Calculated properties

According to HSE06 on r2SCAN geometries, an O atom (neighbours Ga at 1.88 Å (which has 4 O), Ga at 1.92 Å (4 O), In at 2.25 Å (5 O); H at 2.25 Å; 2.25 Å from the defect) at interstitial H (charge -1; as H on metal; nearest metals Ga at 1.7 Å, In at 1.8 Å, Ga at 2.3 Å, In at 2.8 Å and Ga at 3.6 Å) in amorphous In-Ga oxide (In:Ga = 1:5) (remark: such values missed their lab check; a learned potential made the glass; usually not the lowest form at this charge) has a quadrupole coupling C_Q of ¹⁷O of 6.69 MHz and a field-gradient asymmetry η of 0.13.
At the HISS + one-dimensional multiphonon theory with HSE06 coupling level, a scandium substitutional on silicon paired with a vanadium substitutional on silicon in 4H-SiC (space group P6$_3$mc) (both defects at cubic (k) sites of the Si sublattice, net magnetic moment 1 μB at q = +1 and 0 μB at q = 0, not the lowest-energy form but a metastable one at q = 0) (remark: such values missed their lab check badly, and real capture can be far faster) shows a direct multiphonon capture cross-section at 300 K (hole capture at charge 0) of 9.5e-15 cm².
At the RPBE ΔSCF on r2SCAN+rVV10 geometries level, a surface Co atom (bonded to H and 9 Co, and to N of the adsorbate; 0.2 Å above the adsorbate-free surface's top heavy atom) beside the adsorbed product of the step NH3 → NH2* + H* (NH3 dissociates at a bond to H) on bare Co(0001) (coverage 1.19 per nm²) (remark: the product may have lower forms; about the mean of a spin-split line) shows a core-level Co 2p3/2 binding-energy shift (relative to the substrate's own line) of -0.08 eV.
According to DD-PBE0 on HSE06 geometries, Si on Hf's site next to Ti on Hf's site in HfO2 (space group Pca21) (charge +1, spin 1/2, about C1 symmetry) (remark: a lower, rearranged state exists; the electron may be partly the host's own) has a net spin on all the Hf atoms of -0.01 electrons, a net spin on all the O atoms of 1.02 electrons, a net spin on all the Si atoms of -0.01 electrons and a net spin on all the Ti atoms of 0.00 electrons.
At the harmonic transition-state theory on RPBE//rev-vdW-DF2 level, the reaction Ti(N(CH3)2)2Cl2* → Ti(CH3NCH2)(N(CH3)2)Cl2* + H* on Si-terminated C54-TiSi2(111) precovered with 7.3 CH3 per nm² (1.36 nm² surface supercell) (remark: the surface itself rearranges; the layer rearranges into a lower form than its reference; an adsorbed state may be short-lived; the layer has a lower arrangement that the search missed; counts from the reactant's rearranged layer; may include a further rebuilding of the surface; may be too fast, as any rise to the separated fragments isn't counted; the reactant is unbound in this method, so this means little) shows a log10 of the forward rate constant in s⁻¹ (200 °C) of -9.2, a log10 of the forward rate constant in s⁻¹ (300 °C) of -5.5 and a log10 of the forward rate constant in s⁻¹ (400 °C) of -2.8.
At the HSE level, hydrogen interstitial near the interface between orthorhombic Hf$_{0.5}$Zr$_{0.5}$O$_2$(100) and amorphous SiO$_2$ (distance to interface 1 = 1.8 Å, in a-SiO$_2$, CN(O) = 1 at q = +1, CN(Si) = 1 at q = -1) (remark: one site in one model; a metastable level; the H stays a proton, with its electrons on the stack's own atoms; its depth differs with its charge; this method missed its lab check; includes rebonding) shows a vertical level above valence band of orthorhombic Hf0.5Zr0.5O2 (charge 0 to +1) of 3.02 eV, a relaxation energy after the vertical transition (charge 0 to +1) of 2.49 eV and a mass-weighted displacement ΔQ between the charge states (+1/0) of 8.3 amu^½ Å.
According to HSE06 on r2SCAN+rVV10 geometries, a substrate-free Hf$_{0.5}$Zr$_{0.5}$O$_2$ film 2 cation layers thick, cut parallel to the (001) plane of the tetragonal P42/nmc crystal (Miller indices referred to a 3.6 × 3.6 × 5.2 Å cell, alternating Hf and Zr planes, 2 H$_2$O adsorbed per 26 Å² cell on each surface) (remark: not checked against measurements; it may have no barrier to the lower form; sensitive to the arrangement of H; only metastable; the k-mesh can miss a band edge) has an ionisation energy (face with the higher vacuum level) of 6.42 eV, an ionisation energy (face with the lower vacuum level) of 5.89 eV, an electron affinity (face with the higher vacuum level) of 1.19 eV and an electron affinity (face with the lower vacuum level) of 0.66 eV.
According to DD-PBE0 on HSE06 geometries, F$_\text{O}$–Mg$_\text{Al}$ in sapphire (Al$_2$O$_3$) (charge +1, spin 1/2, about C1 symmetry, nucleus: O with 4 Al at 1.87 to 2.03 Å, 2.49 Å from the atom with the most spin) (remark: HSE06, which gave the structure, may spread the hole too far) has an isotropic ¹⁷O hyperfine coupling a of -17.9 MHz, an axial ¹⁷O hyperfine coupling b (A∥ = a + 2b) of -21.7 MHz, a quadrupole coupling eQVzz/h of ¹⁷O of -0.99 MHz and a net spin on the atom (in its Voronoi cell) of 0.122 electrons.
At the ωB97X-D3(BJ) level, gaseous BBr3(NHMe2)⁻ (doublet, in loosely held pieces, anion of: tribromo(dimethylamine)boron) shows a zero-point energy of 2.781 eV.
At the HSE level, Mg$_\text{Zn}$–N$_\text{O}$ in InGaZnO$_4$ (space group P2/m) (cation-ordered structure, O site coordinated by 2 Ga + 2 Zn, average distance 1.99 Å, total magnetic moment 1 μB for q = +2 and 0 μB for q = +1, metastable configuration for q = +1) (remark: one charge is never the lowest (negative U); the pair isn't bound at some charges; such values missed their lab check) shows a relaxation energy (charge +2, from the geometry of charge +1) of 1.27 eV, a Huang Rhys factor (charge +2, from the geometry of charge +1) of 31, an effective phonon energy (charge +2, along the +2/+1 configuration coordinate) of 37 meV, a relaxation energy (charge +1, from the geometry of charge +2) of 1.31 eV, a Huang Rhys factor (charge +1, from the geometry of charge +2) of 35 and an effective phonon energy (charge +1, along the +2/+1 configuration coordinate) of 34 meV.
At the optB88-vdW on rev-vdW-DF2 geometries level, an ordered monolayer of the phosphonic acid C4H11O3P (R-PO(OH)2 → RPO3* + H2, R = butyl) on bare RuAl(110) surface (areal density 3.19 nm⁻², 2-molecule supercell) (remark: not checked against measurements; r2SCAN+rVV10's magnetism here may be an artefact; noisy by about 0.05 eV) shows a work function of the uncoated surface of 4.92 eV.
According to HSE, Mn$_\text{Ga}$–v$_\text{Ga}$ in GaN (charge -3, spin 2, about Cs symmetry, nucleus: N with 1 Mn at 1.83 Å and 2 Ga at 1.87 Å, 1.83 Å from the atom with the most spin) (remark: may be spin-contaminated) has a net p spin on the atom (in its PAW sphere) of -0.205 electrons.
At the ωB97M-V/SMD//B3LYP-D4 level, the aqueous oxidation of the Ge-Ge bond of Ge(OGeH3)2(GeH3)-GeH3 (a cluster model of germanium under its native oxide) by peracetic acid (reactants plus 3 explicit H2O, etchant conc. 1 M, multistep oxidative route) (remark: this method missed its lab check; probably too high, as this functional overestimates saddles with a long O-O bond; ωB97M-V's barriers for Ge and SiGe are far above those from measured etch rates) shows a gas-phase electronic part of the Gibbs energy barrier at 25 °C of 33.8 kJ/mol, a continuum solvation part of the Gibbs energy barrier at 25 °C of 4.9 kJ/mol, a zero-point part of the Gibbs energy barrier at 25 °C of 0.4 kJ/mol, a thermal enthalpy part of the Gibbs energy barrier at 25 °C of 1.7 kJ/mol and an entropic (-TΔS) part of the Gibbs energy barrier at 25 °C of 56.7 kJ/mol.
At the PBEsol ΔSCF on r2SCAN+rVV10 geometries level, a surface Ti atom (bonded to 5 O, and to O of the adsorbate; 0.9 Å below the adsorbate-free surface's top heavy atom; one of 2 alike) beside intact adsorbed W(CO)6 on clean anatase-TiO$_2$(101) slab (surface coverage 0.86 nm⁻²) (remark: its lab check passed, but had no case like this; its calibration, in a metal, may not carry over; less sure, as electrons probably drifted into a level that the hole pulls down; less sure for a transition metal in a compound) shows a core-level Ti 2p3/2 binding energy (from the vacuum level of the adsorbate-free surface, calibrated to one measured line) of 462.88 eV.
At the ωB97X-D3(BJ) level, the gas-phase ligand exchange Ti(N(CH3)2)3Cp + AlH3 → TiH(N(CH3)2)3 + AlH2Cp shows a reaction entropy at 298 K and 1 bar of 44.1 J/(mol K) and a zero-point contribution to the reaction enthalpy of -0.3 kJ/mol.
According to LAK on r2SCAN geometries, bulk ZnSe (F-43m) in which Sb substitutes for 6.25% of the Se (N_Sb = 1.4×10²¹ cm⁻³) (non-SOC calculation, ordered array of neutral impurities, host at its undoped r2SCAN lattice constants) (remark: not checked against measurements; its carriers are neither clearly free nor bound; the valence band edge is ill-defined) has a theoretical mean energy of the majority-spin Sb p level in the gap (above the valence band edge) of 0.15 eV, a theoretical bottom of the majority-spin Sb p level in the gap (above the valence band edge) of -0.09 eV, a theoretical top of the majority-spin Sb p level in the gap (above the valence band edge) of 0.44 eV, a filling of the majority-spin Sb p level in the gap of 97 % and a share on Sb of the majority-spin Sb p level in the gap of 39 %.
At the DD-RSH-CAM level, the Se$_\text{O}$ defect in wurtzite BeO (remark: the host's gap may be too wide) shows a transition level above valence band (+4/+2) of 2.20 eV, a transition level below conduction band (+4/+2) of 9.46 eV, a transition level above valence band (+2/+1) of 3.23 eV, a transition level below conduction band (+2/+1) of 8.43 eV, a transition level above valence band (+1/0) of 3.54 eV and a transition level below conduction band (+1/0) of 8.12 eV.
According to r2SCAN+rVV10 on rev-vdW-DF2 geometries, an ordered monolayer of the sulfonic acid C4H10O3S (R-SO3H → RSO3* + H*, R = butyl, H* on a surface anion) on bare MgO(100) surface (areal density 3.79 nm⁻², 1-molecule supercell) (remark: not checked against measurements) has a reaction energy per molecule (from the uncoated surface and the gas, negative if favourable) of -2.22 eV.
According to r2SCAN+rVV10, the reaction Si-H + HCl → Si-Cl + H2 of one molecule with one Si-H bond in silicon-rich amorphous SiN:H containing 13 at.% hydrogen (modeled as Si$_{52}$N$_{56}$H$_{16}$) (at one 1.48 Å bond picked as typical, with the attacked Si bonded to 1 H, 2 N and 1 Si, and the leaving H to 1 Si, in the product) (remark: the glass is a bond-switching model) has a distance from the attacked Si to the molecule's Cl of 2.09 Å.
According to r²SCAN, a Ga atom (bonded to 4 O; 3.29 Å from the defect) at an O vacancy (charge +2; the missing O was bonded to 2 In and 2 Ga; nearest metals Ga at 2.2 Å, In at 2.4 Å, In at 2.5 Å, Ga at 3.0 Å and Ga at 3.3 Å) in In-Ga-Zn oxide (amorphous, 2:3:1 metal atomic ratio) (remark: not checked against measurements; a learned potential made the glass; without the cell's charged background, about 0.2 eV higher per unit of positive charge; with the core hole its sign may differ) has an initial-state Ga 1s binding-energy shift (relative to its element's mean in the defect-free film) of 0.01 eV and an initial-state Ga 1s binding-energy shift (relative to the same atom without the defect) of 0.09 eV.
According to DFT-LDA, a 6-layer MoS$_2$ stack with stacking sequence AbA CaC BcB CaC AbA BcB from bottom to top (stacking written from the bottom layer up, anion sites capitalized) (remark: not checked against measurements) has a lattice constant (fixed at the lone layer's) of 3.120 Å, an electrostatic potential step (vacuum above minus below) of -83.2 mV and an out-of-plane 2D polarization (positive upward) of -0.737 pC/m.
According to transition-state theory on PBEsol, a single Ti adatom at a close-packed step of Rh(100) (remark: the same calculation in r2SCAN+rVV10 missed its lab check on barriers) has a rate per path of hopping on the terrace (25 °C) of 0.49 s⁻¹, a rate per path of hopping on the terrace (100 °C) of 180 s⁻¹, a rate per path of hopping on the terrace (250 °C) of 140000 s⁻¹ and a rate per path of hopping on the terrace (400 °C) of 6e+06 s⁻¹.
According to GGA-PBEsol, rock salt AlN with P on 2.08% of the anion sites (stress-free, Al48PN47 cell) (remark: the same calculation in r2SCAN+rVV10 missed its lab check) has an energy relative to the wurtzite phase of 253.4 meV per formula unit.
According to binary-encounter-Bethe (BEB) theory on G0W0 levels//ωB97X-D3(BJ), gaseous nBuNH2 (name: butylamine) (remark: not checked against measurements) has a total electron-impact ionization cross section at 10 eV of 0.0598 Å², a total electron-impact ionization cross section at 12 eV of 0.305 Å², a total electron-impact ionization cross section at 15 eV of 1.63 Å², a total electron-impact ionization cross section at 20 eV of 4.83 Å², a total electron-impact ionization cross section at 30 eV of 9.66 Å² and a total electron-impact ionization cross section at 50 eV of 13.6 Å².
At the r²SCAN level, an In atom (bonded to 6 O; to 5 O without the defect; 2.92 Å from the defect) at interstitial H (charge +1; as a hydroxyl; nearest metals Zn at 2.3 Å, Zn at 2.4 Å, In at 2.7 Å, Zn at 2.9 Å and In at 2.9 Å) in amorphous oxide of In and Zn in the atomic ratio 2:1 (remark: not checked against measurements; a learned potential made the glass; without the cell's charged background, about 0.2 eV higher per unit of positive charge; with the core hole its sign may differ) shows an initial-state In 1s binding-energy shift (relative to its element's mean in the defect-free film) of 0.21 eV and an initial-state In 1s binding-energy shift (relative to the same atom without the defect) of -0.10 eV.
At the RPBE//rev-vdW-DF2 level, SiH$_2$Cl$_2$ adsorbed on Si-terminated NbSi$_2$(10-12) precovered with 16.9 Nb per nm² (1.53 nm² surface supercell) (remark: the same calculation in rev-vdW-DF2 missed its lab check on clean surfaces; the surface itself rearranges; an adsorbed state may be short-lived; it may split as it lands; the layer has a lower arrangement that the search missed; the layer is metastable) shows an adsorption energy (negative if bound) of -2.37 eV.
At the PBEsol on HSE06 geometries level, O$_\text{As}$–Te$_\text{As}$ in GaAs (charge +1, spin 1/2, about C1 symmetry, nucleus: As with 4 Ga at 2.44 to 2.46 Å, 2.46 Å from the atom with the most spin) (remark: this charge is never the stable one) shows a quadrupole coupling eQVzz/h of ⁷⁵As of 23.3 MHz and a net spin on the atom (in its Voronoi cell) of 0.043 electrons.
According to PBEsol ΔSCF on r2SCAN+rVV10 geometries, a surface Ta atom (bonded to 5 N, and to 2 C of the adsorbate; 0.7 Å below the adsorbate-free surface's top heavy atom) beside intact adsorbed CoCp2 on adsorbate-free cubic-phase TaN(100) with structural distortion (surface coverage 0.65 nm⁻²) (remark: its lab check passed, but had no case like this; the thin slab distorts; the surface is metastable, as it has a lower form; partly dissociated, with a bond stretched by over 18%; the slab is probably too thin, so it may be 0.4 eV off; its calibration, in a metal, may not carry over) has a core-level Ta 4f7/2 binding energy (from the Fermi level, calibrated to one measured line) of 23.77 eV.
According to rev-vdW-DF2, outward diffusion of H at the Al-terminated γ-TiAl(110) surface (indices of the four-atom cell, the most weakly bound atom of an adsorbed layer of 10.2 H atoms/nm² (7 per cell), with the others left on the surface, from its most stable site up to 2.15 Å deep to that on the surface) (remark: not checked against measurements) has an overall barrier (without zero-point energy) of 0.71 eV.
According to HSE06 ΔSCF on r2SCAN geometries, the nearest metal to an H on metal at interstitial H (charge -1) in In-Ga-Zn oxide (amorphous, 4:2:3 metal atomic ratio) (remark: not checked against measurements; a learned potential made the glass; without the cell's charged background, about 0.2 eV higher per unit of positive charge; some sites include a lasting rearrangement of the glass; most sites probably have a lower form) has a core-level Zn 2p binding-energy shift (relative to its element's mean in the defect-free film, lowest of 8 sites where that is Zn) of -0.41 eV, a core-level Zn 2p binding-energy shift (relative to its element's mean in the defect-free film, highest of 8 sites where that is Zn) of 0.18 eV and a core-level Zn 2p binding-energy shift (relative to its element's mean in the defect-free film, mean over the 5 sites where it's bonded to 3 O and 1 H) of 0.07 eV.
At the RPBE//rev-vdW-DF2 level, splitting of chemisorbed CH$_2$CH$_2$N(CH$_2$)CH$_2$ into adsorbed CH$_2$CHN(CH$_2$)CH$_2$ and a hydrogen adatom on Al-terminated Ni$_2$Al$_3$(10-11) shows an activation barrier from the adsorbed reactant of 0.99 eV.
At the rev-vdW-DF2//r2SCAN+rVV10 level, the ligand transfer F* + HCOOH → HCOO* + HF, which hands HCOO to a top Si atom (originally bonded to 3 O and 1 F) on F-covered amorphous SiO$_2$ (4.1 F atoms/nm²) (surface unit cell of 1.45 nm²) (remark: r2SCAN+rVV10 missed its lab check on barriers; one patch of a glass that a learned potential made; the surface is metastable, as it has a lower form) shows an activation barrier (from the adsorbed state) of 1.00 eV, a transition-state energy (relative to the separated reactants) of 0.54 eV, a reverse barrier (from the adsorbed products) of 0.45 eV and an overall barrier (largest rise from any state to a later one, desorption included) of 1.01 eV.